DFT results

crystal; space group; method; remark; result
La3PtGa5; P-62m, #189; PET-OMat-S (machine-learned potential); -; cell volume per atom 22.9 Å³ per atom
Cs2ScCl5; P4/mmm; DFT-PBEsol; without LO-TO splitting; top zone-centre optical mode 311 1/cm